Simulation summary

Task: estimate the HSE06 hybrid DFT result for YSc$_2$In$_2$N$_5$ (space group No. 44) (-1% biaxial strain in the (001) plane).
Answer: theoretical E$_g$ 1.99 eV

Task: estimate the DFT (PBEsol) result for MgZnGeO$_4$ (space group No. 74).
Answer: average volume per atom 10.6 Å³/atom